First-principles data

| formula | space group | method | result |
|---|---|---|---|
| monoclinic PdSnTe$_4$ | P2/m | r2SCAN+rVV10 | closest Pd–Te contact distance 2.74 angstrom; closest Sn–Te contact distance 2.95 angstrom |
| orthorhombic Ba$_2$LaTi$_3$O$_9$ | Cmmm | r2SCAN+U | closest Ti–O contact distance 1.98 angstrom; closest La–O contact distance 2.69 angstrom; closest Ba–O contact distance 2.81 angstrom |
| Gd2MoO6 | C2/c | r2SCAN | closest Mo–O contact distance 1.79 angstrom; closest Gd–O contact distance 2.20 angstrom |
| luzonite-type In$_{0.25}$Ga$_{0.75}$N | - | r2SCAN | closest Ga–N contact distance 1.97 angstrom; closest In–N contact distance 2.12 angstrom |